## the reaction CH3CCH2* → CH3CCH* + H* on Co/Si-terminated CoSi(100)
harmonic transition-state theory on r2SCAN+rVV10//rev-vdW-DF2 results
remark: the same calculation in rev-vdW-DF2 missed its lab check on barriers; the slab's lower magnetic state isn't used
log10 kf(200 °C) in s⁻¹: 2.4
log10 kf(300 °C) in s⁻¹: 4.3
log10 kf(400 °C) in s⁻¹: 5.6
log10(k_rev/s⁻¹) at 300 °C, per site at unit coverages: 9.4

## InGaZnO4 (amorphous, quench rate = 3 K/ps), O atom (bonded to 2 Ga and 2 Zn; 2.83 Å from the defect) at an O vacancy holding one H (charge +1; as H on metal; the missing O was bonded to 2 In, 1 Ga and 1 Zn; nearest metals In at 2.1 Å, Zn at 2.2 Å, Ga at 2.2 Å, In at 2.8 Å and Ga at 3.3 Å)
r2SCAN meta-GGA results
remark: such values missed their lab check; a learned potential made the glass; includes a lasting rearrangement of the glass
¹⁷O quadrupolar coupling constant C_Q: 2.98 MHz
electric-field-gradient (EFG) asymmetry η: 0.57

## amorphous SiO2 with a methylated surface, used as a model of SiOCH, having 2.8 Si-CH3 and 1.4 OH per square nanometer, bis(ethylcyclopentadienyl)ruthenium adsorbed on a full inhibitor layer of tris(dimethylamino)(methyl)silane (bound by SiMe(NMe2)3 + H* → SiC5H15N2* + C2H7N; 0.7 per nm²), 1.45 nm² periodic slab, gas held at 10 Pa
transition-state theory on r2SCAN+rVV10 results
remark: not checked against measurements; one patch of a glass that a learned potential made; the slab may have a lower form; with estimated vibrations
log10 θeq of the intact molecule at 250 °C, neglecting reactions: -8.4

## monoclinic ZrO2(-111) hydroxylated to 4.5 bridged OH groups/nm², O atom (bonded to H and C, and to Zr of the surface; donating an H bond to O) of intact adsorbed HCOOH, coverage 0.75 × 10¹⁴ cm⁻²
r2SCAN+rVV10 results
remark: at best metastable, as a reacted form is lower; a bond of the surface opens
O-H bond distance: 0.98 angstrom
O-C bond distance: 1.42 angstrom
length of the O-Zr bond to the substrate: 2.75 angstrom
H···O hydrogen-bond length (as donor): 1.80 angstrom
vertical distance above the highest heavy atom of the adsorbate-free surface: 0.8 angstrom

## hydroxyl-terminated α-Al2O3(0001) (15.3 μ-OH/nm²), band of the Al-O stretch of OH bonded to two Al (2 modes per cell) at the reacting site before the step O-H* + O-MoF5* → (O)2MoF4* + HF (earlier: MoF6 binds at O-H and loses F as HF), cell area 1.4 nm²
GGA-PBEsol results
remark: such values missed their lab check in r2SCAN+rVV10; less sure, as it couples to atoms that were held
mean harmonic wavenumber weighted by IR intensity: 683 cm^-1

## Σ3 [1-10] asymmetric tilt grain boundary joining the (441) and (225) planes in rocksalt TiN
RPBE results
remark: not checked against measurements
grain boundary energy: 1.258 J/m²

## the reaction CH3CH2C* → CH3CHC* + H* on Ir(211)
harmonic transition-state theory on r2SCAN+rVV10//rev-vdW-DF2 results
remark: the same calculation in rev-vdW-DF2 missed its lab check on barriers
log10 kf(200 °C) in s⁻¹: 9.7
log10 kf(300 °C) in s⁻¹: 10.2
log10 kf(400 °C) in s⁻¹: 10.6
log10(k_rev/s⁻¹) at 300 °C, per site at unit coverages: 6.0

## a free-standing (011) film of 8 cation layers cut from polar orthorhombic (Pca21) Hf0.5Zr0.5O2, polar axis c, Hf and Zr in alternate planes, with 1 × (Cl⁻ added on the positive face and H⁺ added on the negative face) per 37 Å² cell
HSE06 on r2SCAN+rVV10 geometries results
remark: this method missed its lab check; sensitive to the arrangement of H; the k-mesh can miss a band edge
depth of the bulk valence band maximum below the vacuum level of the positive polar face: 9.62 eV
ionization energy from the bulk VBM at the negative polar surface: 6.79 eV

## zinc-blende silicon carbide, interstitial hydrogen atom, q = -1, defect density 1×10²⁰ cm⁻³, without phonon-carrier scattering
PBEsol (partly with r2SCAN force constants) + T-matrix and Boltzmann transport results
remark: the same calculation in r2SCAN missed its lab check on dopants that give free carriers; the defect's scattering is probably a little low; may not be converged in the phonon mesh
phononic thermal conductivity kph at 200 K: 530 W/m·K
phononic thermal conductivity kph at 400 K: 234 W/m·K
phononic thermal conductivity kph at 600 K: 153 W/m·K

## beta-silicon nitride, phosphorus–hydrogen defect pair (P_Si–H_i), M_tot = 0 μ_B at q = 0, M_tot = 1 μ_B at q = -1
HISS results
remark: it has rearranged away from the named sites; one charge is never the lowest (negative U); from an extrapolated curve; such barriers missed their lab check, and real ones can be far lower
height of the crossing point above the initial-state minimum in the configuration coordinate diagram, electron capture at q = 0: 0.04 eV
Marcus barrier for conduction-band electron capture by the 0 charge state: 0.04 eV
nonradiative hole capture barrier in the Marcus approximation, charge state -1 before capture: 0.99 eV

## GaN(0001) (0.75 ML OH and 0.25 ML H2O filling the Ga top sites) + 1.0 HF adsorbed per nm², 1.05 nm² surface cell
r2SCAN+rVV10 results
remark: the polar slab has an unscreened field; the starting surface has a lower form
⟨q_Bader⟩, added H, CN_O = 1: 0.66 e
d(H-O), mean for added H bonded to 1 O: 1.045 angstrom

## reaction AlH(acac)* → AlH* + acac* on Al-terminated RuAl(100), acac: acetylacetonate
harmonic transition-state theory on r2SCAN+rVV10//rev-vdW-DF2 results
remark: the same calculation in rev-vdW-DF2 missed its lab check on barriers; an earlier saddle may be higher; the saddle is mainly another motion than the bond's breaking
log10 kf(200 °C) in s⁻¹: -4.5
log10 kf(300 °C) in s⁻¹: -1.1
log10 kf(400 °C) in s⁻¹: 1.2
log10(k_rev/s⁻¹) at 300 °C, per site at unit coverages: 12.8

## NH2/monolayer MoS2, freestanding, 0.72 intact molecules per nm²
r2SCAN+rVV10 results
adsorbate charge state from Bader charge analysis (net charge, electron gain negative): -0.02 e
vacuum level shift upon adsorption: -0.16 eV
absolute Hirshfeld spin moment of the adsorbate: 0.91 μ_B

## aluminum in #225, open step along [11-2] on the (111) surface, no reconstruction, monolayer-high, from the (354) vicinal surface with 11.4 Å wide terraces
RPBE on rescaled PBEsol geometries results
remark: rough, as it depends on the slab's thickness; such dipoles came out smaller than the few measured ones
step dipole moment per repeat unit (positive when it reduces the work function): -0.123 D

## 5-layer stack of WS2 in AbA BcB AbA BcB CaC stacking, sites labeled bottom to top, uppercase for anions and lowercase for cations
optB86b-vdW results
remark: not checked against measurements
in-plane lattice constant held at the single-layer value: 3.168 angstrom
interlayer binding energy per unit area per interface: 25.10 meV Å⁻²
Δφ (electrostatic potential in vacuum, above minus below): -114.9 mV
out-of-plane 2D polarization (positive upward): -1.017 pC/m

## Ruddlesden-Popper form of Sr4Ti3O10, (001) film at +2% biaxial strain, space group Aea2
r2SCAN+rVV10 results
remark: not checked against measurements
mean bond distance around Sr: 2.715 angstrom
shortest Sr bond length: 2.458 angstrom
effective coordination number of Sr: 10.0
maximum displacement of strontium atoms from their ideal sites: 0.11 angstrom
mean bond distance around Ti: 1.954 angstrom
shortest Ti bond length: 1.886 angstrom